Computed values

When a nanosheet of Hf2S6Zr (biaxial in-plane strain ε = +1.5%) is calculated with GGA-PBE, the E_vac − E_VBM is 6.46 eV.
We ran GGA-PBEsol on a nanosheet of ordered InTe0.5Se0.5 (-1% in-plane uniaxial strain perpendicular to the shortest lattice vector) (remark: doubtful) and found that its E_vac − E_VBM is 5.24 eV.
When a nanosheet of MoSe2 is calculated with LAK, the E_vac − E_VBM is 5.56 eV.
When a nanosheet of ordered InCl0.5Br0.5 (biaxial in-plane strain ε = +3%) is calculated with r²SCAN (remark: doubtful), the E_vac − E_VBM is 5.38 eV.